Simulation summary

When PdCl2 [C2/c, No. 15] (temperature: 600, doping: 21) is calculated with r2SCAN meta-GGA, the conductivity effective mass m*c at 600 K for an electron concentration of 10²¹ cm⁻³ is 1.28 m_e, the electron complexity factor at 600 K and n = 10²¹ cm⁻³ is 2.7, the peak thermoelectric power factor (PF) for electrons along the most favorable axis at 600 K with a constant relaxation time of 10 fs is 72.1 μW/(cm K²), the conductivity effective mass m*c at 600 K for a hole concentration of 10²¹ cm⁻³ is 3.60 m_e, the Nv*K* (p = 10²¹ cm⁻³, T = 600 K) is 1.3 and the maximum p-type power factor along the best axis at 600 K (τ = 10 fs) is 45.8 μW/(cm K²).

We ran r2SCAN meta-GGA on TiCu3NaSe4 [P-43m, No. 215] (temperature: 600, doping: 21) and found that its conductivity effective mass m*c at 600 K for an electron concentration of 10²¹ cm⁻³ is 2.30 m_e, its electron complexity factor at 600 K and n = 10²¹ cm⁻³ is 1.4, its peak thermoelectric power factor (PF) for electrons along the most favorable axis at 600 K with a constant relaxation time of 10 fs is 27.0 μW/(cm K²), its conductivity effective mass m*c at 600 K for a hole concentration of 10²¹ cm⁻³ is 1.21 m_e, its Nv*K* (p = 10²¹ cm⁻³, T = 600 K) is 2.6 and its maximum p-type power factor along the best axis at 600 K (τ = 10 fs) is 35.7 μW/(cm K²).

We ran r2SCAN meta-GGA on TiLi3KSe4 [P-43m, No. 215] (temperature: 600, doping: 21) and found that its conductivity effective mass m*c at 600 K for an electron concentration of 10²¹ cm⁻³ is 3.70 m_e, its electron complexity factor at 600 K and n = 10²¹ cm⁻³ is 1.1, its peak thermoelectric power factor (PF) for electrons along the most favorable axis at 600 K with a constant relaxation time of 10 fs is 23.4 μW/(cm K²), its conductivity effective mass m*c at 600 K for a hole concentration of 10²¹ cm⁻³ is 2.76 m_e, its Nv*K* (p = 10²¹ cm⁻³, T = 600 K) is 1.4 and its maximum p-type power factor along the best axis at 600 K (τ = 10 fs) is 28.1 μW/(cm K²).

We ran r2SCAN meta-GGA on Hf2NiS4 [Cm, No. 8] (temperature: 600, doping: 21) and found that its conductivity effective mass m*c at 600 K for an electron concentration of 10²¹ cm⁻³ is 1.00 m_e, its electron complexity factor at 600 K and n = 10²¹ cm⁻³ is 2.8, its peak thermoelectric power factor (PF) for electrons along the most favorable axis at 600 K with a constant relaxation time of 10 fs is 49.0 μW/(cm K²), its conductivity effective mass m*c at 600 K for a hole concentration of 10²¹ cm⁻³ is 1.33 m_e, its Nv*K* (p = 10²¹ cm⁻³, T = 600 K) is 1.3 and its maximum p-type power factor along the best axis at 600 K (τ = 10 fs) is 25.6 μW/(cm K²).

We ran r2SCAN meta-GGA on marcasite FeS2 [Pnnm] (temperature: 600, doping: 21) and found that its conductivity effective mass m*c at 600 K for an electron concentration of 10²¹ cm⁻³ is 1.42 m_e, its electron complexity factor at 600 K and n = 10²¹ cm⁻³ is 10.6, its n-type PF_best/PF_worst at 600 K and the optimal doping for the best axis is 1.5, its Nv*K* (p = 10²¹ cm⁻³, T = 600 K) is 4.6 and its p-type power factor anisotropy at 600 K (best-axis peak over worst-axis value at the same doping) is 1.7.

We ran r2SCAN with spin-orbit coupling on Ni3Rb2S4 [Fmmm, No. 69] (temperature: 600, doping: 21) and found that its conductivity effective mass m*c at 600 K for an electron concentration of 10²¹ cm⁻³ is 1.78 m_e, its maximum n-type power factor at 600 K (τ = 10 fs) is 38.2 μW/(cm K²), its peak thermoelectric power factor (PF) for electrons along the most favorable axis at 600 K with a constant relaxation time of 10 fs is 44.5 μW/(cm K²), its conductivity effective mass m*c at 600 K for a hole concentration of 10²¹ cm⁻³ is 6.38 m_e, its peak thermoelectric power factor (PF) for holes at 600 K with a constant relaxation time of 10 fs is 12.5 μW/(cm K²) and its maximum p-type power factor along the best axis at 600 K (τ = 10 fs) is 20.2 μW/(cm K²).

We ran r2SCAN meta-GGA on TaRbCl6 [F-43m, No. 216] (temperature: 600, doping: 21) and found that its conductivity effective mass m*c at 600 K for an electron concentration of 10²¹ cm⁻³ is 2.70 m_e, its electron complexity factor at 600 K and n = 10²¹ cm⁻³ is 2.2, its peak thermoelectric power factor (PF) for electrons along the most favorable axis at 600 K with a constant relaxation time of 10 fs is 39.9 μW/(cm K²), its conductivity effective mass m*c at 600 K for a hole concentration of 10²¹ cm⁻³ is 2.68 m_e, its Nv*K* (p = 10²¹ cm⁻³, T = 600 K) is 2.4 and its maximum p-type power factor along the best axis at 600 K (τ = 10 fs) is 41.6 μW/(cm K²).

When ScOCl [Pmmn] (temperature: 600, doping: 21) is calculated with r2SCAN meta-GGA, the conductivity effective mass m*c at 600 K for an electron concentration of 10²¹ cm⁻³ is 2.61 m_e, the electron complexity factor at 600 K and n = 10²¹ cm⁻³ is 2.0, the peak thermoelectric power factor (PF) for electrons along the most favorable axis at 600 K with a constant relaxation time of 10 fs is 63.6 μW/(cm K²), the conductivity effective mass m*c at 600 K for a hole concentration of 10²¹ cm⁻³ is 3.12 m_e, the Nv*K* (p = 10²¹ cm⁻³, T = 600 K) is 2.5 and the maximum p-type power factor along the best axis at 600 K (τ = 10 fs) is 67.8 μW/(cm K²).

We ran r2SCAN meta-GGA on TiTl2Cl6 [Fm-3m, No. 225] (temperature: 600, doping: 21) and found that its conductivity effective mass m*c at 600 K for an electron concentration of 10²¹ cm⁻³ is 3.08 m_e, its electron complexity factor at 600 K and n = 10²¹ cm⁻³ is 1.7, its peak thermoelectric power factor (PF) for electrons along the most favorable axis at 600 K with a constant relaxation time of 10 fs is 32.4 μW/(cm K²), its conductivity effective mass m*c at 600 K for a hole concentration of 10²¹ cm⁻³ is 1.59 m_e, its Nv*K* (p = 10²¹ cm⁻³, T = 600 K) is 3.8 and its maximum p-type power factor along the best axis at 600 K (τ = 10 fs) is 54.4 μW/(cm K²).

We ran r2SCAN meta-GGA on NiHfS2 [P63mc] (temperature: 600, doping: 21) and found that its conductivity effective mass m*c at 600 K for an electron concentration of 10²¹ cm⁻³ is 1.22 m_e, its electron complexity factor at 600 K and n = 10²¹ cm⁻³ is 5.4, its peak thermoelectric power factor (PF) for electrons along the most favorable axis at 600 K with a constant relaxation time of 10 fs is 73.6 μW/(cm K²), its conductivity effective mass m*c at 600 K for a hole concentration of 10²¹ cm⁻³ is 0.81 m_e, its maximum p-type power factor along the best axis at 600 K (τ = 10 fs) is 14.3 μW/(cm K²) and its two-signed thermopower at 600 K is -1 μV/K.

When Zn2CaP2 [P-3m1, No. 164] (temperature: 600, doping: 21) is calculated with r2SCAN meta-GGA, the conductivity effective mass m*c at 600 K for an electron concentration of 10²¹ cm⁻³ is 0.41 m_e, the electron complexity factor at 600 K and n = 10²¹ cm⁻³ is 6.6, the peak thermoelectric power factor (PF) for electrons along the most favorable axis at 600 K with a constant relaxation time of 10 fs is 71.3 μW/(cm K²), the conductivity effective mass m*c at 600 K for a hole concentration of 10²¹ cm⁻³ is 0.53 m_e, the Nv*K* (p = 10²¹ cm⁻³, T = 600 K) is 2.8 and the maximum p-type power factor along the best axis at 600 K (τ = 10 fs) is 25.6 μW/(cm K²).

When Tl3VSe4 [I-43m] (temperature: 600, doping: 21) is calculated with r2SCAN meta-GGA, the conductivity effective mass m*c at 600 K for an electron concentration of 10²¹ cm⁻³ is 2.98 m_e, the electron complexity factor at 600 K and n = 10²¹ cm⁻³ is 2.0, the peak thermoelectric power factor (PF) for electrons along the most favorable axis at 600 K with a constant relaxation time of 10 fs is 37.8 μW/(cm K²), the conductivity effective mass m*c at 600 K for a hole concentration of 10²¹ cm⁻³ is 1.68 m_e, the Nv*K* (p = 10²¹ cm⁻³, T = 600 K) is 4.0 and the maximum p-type power factor along the best axis at 600 K (τ = 10 fs) is 58.1 μW/(cm K²).